First-principles data

SevenNet-0 (machine-learned potential) gives a substitutional magnesium impurity at the titanium site (Mg_Ti) in TiTa2Sb in P42/mmc, No. 131 (1/8 substitution) a substitution energy of 1.35 eV.
vdW-DF3-opt1 predicts that a substitutional indium impurity at the gallium site (In_Ga) (4-fold site) in Ga2Al4N3P3 in P3m1, No. 156 (1/8 substitution) has a substitution energy of 1.23 eV.
r2SCAN+SOC gives a substitutional mercury impurity at the cadmium site (Hg_Cd) (next to 2 S and 2 Se) in Cd5ZnS4Se2 in Pmm2, No. 25 (1/20 substitution) (remark: doubtful: it includes the strain energy of another functional's geometry) a substitution energy of 1.06 eV.
mBEEF predicts that a substitutional cadmium impurity at the lithium site (Cd_Li) (3-fold site) in Li2TiTeO6 in R3, No. 146 (1/8 substitution) (remark: doubtful: it includes the strain energy of another functional's geometry) has a substitution energy of 3.57 eV.